Simulation summary

With DFT (PBEsol), we obtain for the (101) surface of Sr2Sb2Te (I4/mmm) (12.5 Å film) (remark: doubtful) a work function of 2.61 eV.
Calculations on a thin (100)-oriented layer of Mg-Ag-In compound Mg₂Ag₂In (about 8 Å thick (on the ordered crystal's own axes)) with PBEsol+D3(BJ) yield a work function of 3.91 eV.
With DFT (PBEsol), we obtain for a (1 0 1)-oriented surface of CaLaCo₄As₄ (calcium lanthanum cobalt arsenide) (P4/mmm) (7.4 Å film) a work function of 4.38 eV.
With DFT (PBEsol), we obtain for a thin (101̄0)-oriented layer of Y-Cu-Al compound Y₃CuAl₅ (about 12 Å thick (on the ordered crystal's own axes), with La for the outermost Y) a work function of 2.87 eV.
With MS-PBEl, we obtain for a (001) film of Ca4Sn2N (about 7 Å thick (on the ordered crystal's own axes), with Cd for the outermost Ca) a work function of 4.32 eV.
With DFT (r2SCAN), we obtain for the (100) surface of Ti2Ru (I4/mmm) (7.6 Å film) a work function of 3.58 eV.
With DFT (r2SCAN), we obtain for a (110) film of MnCo2Al (about 10 Å thick, with Si for the outermost Al) a work function of 4.75 eV.
Calculations on the (100) surface of W2IrRh (I4/mmm) (5.8 Å film) with BLYP yield a work function of 4.03 eV.